First-principles data

Compound; Symmetry; Functional; Remark; Energy of mixing from AgBr and CuBr in the Fm-3m structure [meV/atom]
CuAgBr2; P4/mmm, no. 123; PET-OMAD-S (machine-learned potential); doubtful: the cell and its end members may not have kept one structure; 45.10